Task: estimate the PBE result for a thin film exposing the (10-10) face of iron monosilicide (~7 Å thick).
Answer: work function Φ 4.55 eV

Q: What does PBE give for a thin film exposing the (10-10) face of NiFe₂ (roughly 10 Å in thickness, a {211} face of the cubic parent, outermost iron substituted with ruthenium)?
A: The net magnetic moment μ is 1.25 μ_B/atom.